{"formula": "O2 on GaN(10-10) with every surface Ga bonded to one F and every surface N bonded to one H", "case": "intact molecule, surface coverage 1.01 nm^-2", "xc": "r2SCAN+rVV10", "remark": "at best metastable, as a reacted form is lower in r2SCAN+rVV10", "slab deformation energy [eV]": 0.00, "deformation energy of the adsorbate [eV]": 0.00, "interaction energy of adsorbate and substrate frozen in their adsorbed geometries [eV]": -0.20, "nonlocal vdW term of the adsorption energy [eV]": -0.10, "ΔZPE_ads [eV]": 0.02, "ω_max of the adsorbate (harmonic) [cm-1]": 1630}
{"formula": "CF2 adsorbed on a free monolayer of MoSe2", "case": "coverage 0.66 per nm², intact", "xc": "r2SCAN+rVV10", "slab deformation energy [eV]": 0.00, "deformation energy of the adsorbate [eV]": 0.00, "interaction energy of adsorbate and substrate frozen in their adsorbed geometries [eV]": -0.19, "nonlocal vdW term of the adsorption energy [eV]": -0.12, "ΔZPE_ads [eV]": 0.02, "ω_max of the adsorbate (harmonic) [cm-1]": 1182}
{"formula": "octafluorocyclobutane adsorbed on bare TiN(111), ending in Ti", "case": "intact molecule, surface coverage 1.08 nm^-2", "xc": "r2SCAN+rVV10", "remark": "the slab's magnetism is unchecked; the slab's magnetism is probably much exaggerated; at best metastable, as a reacted form is lower in r2SCAN+rVV10", "slab deformation energy [eV]": 0.00, "deformation energy of the adsorbate [eV]": 0.01, "interaction energy of adsorbate and substrate frozen in their adsorbed geometries [eV]": -0.33, "nonlocal vdW term of the adsorption energy [eV]": -0.29}
{"formula": "SiH2I2 adsorbed on a free monolayer of WS2", "case": "coverage 0.72 per nm², intact", "xc": "r2SCAN+rVV10", "slab deformation energy [eV]": 0.00, "deformation energy of the adsorbate [eV]": 0.00, "interaction energy of adsorbate and substrate frozen in their adsorbed geometries [eV]": -0.42, "nonlocal vdW term of the adsorption energy [eV]": -0.33, "ΔZPE_ads [eV]": 0.01, "ω_max of the adsorbate (harmonic) [cm-1]": 2256}
{"formula": "atomic N on bare WC(0001) terminated by W", "case": "surface coverage 1.14 /nm²", "xc": "r2SCAN+rVV10", "slab deformation energy [eV]": 0.14, "interaction energy of adsorbate and substrate frozen in their adsorbed geometries [eV]": -7.09, "nonlocal vdW term of the adsorption energy [eV]": -0.12, "ΔZPE_ads [eV]": 0.09, "ω_max of the adsorbate (harmonic) [cm-1]": 645}
{"formula": "Mo(C6H6)2 on clean Co(0001)", "case": "intact molecule, surface coverage 1.19 nm^-2", "xc": "r2SCAN+rVV10", "remark": "partly dissociated, with a bond stretched by over 18%", "slab deformation energy [eV]": 0.47}
{"formula": "AlMe2(OiPr) adsorbed on hydroxylated monoclinic HfO2(001), with 7.6 bridging OH per nm²", "case": "intact molecule, surface coverage 0.95 nm^-2", "xc": "r2SCAN+rVV10", "slab deformation energy [eV]": 0.76, "deformation energy of the adsorbate [eV]": 0.95, "interaction energy of adsorbate and substrate frozen in their adsorbed geometries [eV]": -4.54, "nonlocal vdW term of the adsorption energy [eV]": -0.62}
{"formula": "acetylacetone (enol) adsorbed on bare anatase TiO2(001)", "case": "intact molecule, surface coverage 0.78 nm^-2", "xc": "r2SCAN+rVV10", "remark": "the real surface's reconstruction is left out; the surface is metastable, as it has a lower form; at best metastable, as a reacted form is lower in r2SCAN+rVV10; a bond of the surface opens", "slab deformation energy [eV]": 1.58, "deformation energy of the adsorbate [eV]": 2.28, "interaction energy of adsorbate and substrate frozen in their adsorbed geometries [eV]": -6.22, "nonlocal vdW term of the adsorption energy [eV]": -0.42}
{"formula": "CH3 adsorbed at the bare (-111) face of monoclinic ZrO2", "case": "intact molecule, surface coverage 0.75 nm^-2", "xc": "r2SCAN+rVV10", "slab deformation energy [eV]": 0.03, "deformation energy of the adsorbate [eV]": 0.01, "interaction energy of adsorbate and substrate frozen in their adsorbed geometries [eV]": -0.52, "nonlocal vdW term of the adsorption energy [eV]": -0.14, "ΔZPE_ads [eV]": 0.08, "ω_max of the adsorbate (harmonic) [cm-1]": 3261}